Computed values

Within r2SCAN, the (100) surface of AgBO2 (silver metaborate) (Cc) is found to have a surface energy σ of 0.4 J/m².
Within HSE06, O8SnZr3 (Pmmm) is found to have an enthalpy of formation of -3.1 eV per atom.
Cs3Pb2RbSi2 (P1) was studied in HSE06, where its computed smallest valence-to-conduction band separation at the same k-point equals 1.24 eV, its computed E_g (with SOC) equals 1.10 eV, its theoretical density equals 4.42 g/cm3 and its decomposition energy (negative if stable) equals 15 meV/atom.
Within r2SCAN, tolbachite (CuCl2) (C2/m) is found to have a net magnetization of 0.0 μB per atom.
Within HSEsol, SnTe3O8 (Ia-3) is found to have a computed band-gap energy of 4.8 eV.
The (101) surface of CuGaHg2MgTe5 (C2221) was studied in r²SCAN+rVV10, where its surface energy σ equals 0.4 J/m².
Within r2SCAN, the (001) surface of Hf2Nb9Tc (P4/mmm) is found to have a surface energy σ of 1.9 J/m².
Within Boltzmann transport at a constant relaxation time (r²SCAN's bands fitted to HSE06's, with spin-orbit coupling), Ga2Te5 (digallium pentatelluride) (I4/m) (temperature: 600, bands: hse06, doping: 19) is found to have a thermopower at n = 10¹⁹ cm⁻³ and T = 600 K within the constant scattering time approximation of -376 μV K⁻¹, a conductivity effective mass m*_c for 10¹⁹ cm⁻³ n-type doping at 600 K of 0.28 m_0, a N_v*K* (n-type, 10¹⁹ cm⁻³, 600 K) of 6.0, a (S²σ)_max for electron doping (CRTA, τ = 10 fs, T = 600 K) of 49.5 μW/(cm K²), a best-axis power factor S²σ at optimal electron doping at 600 K for a relaxation time of 10 fs of 56.2 μW/(cm K²) and an n-type PF_best/PF_worst at 600 K and the optimal doping for the best axis of 1.4.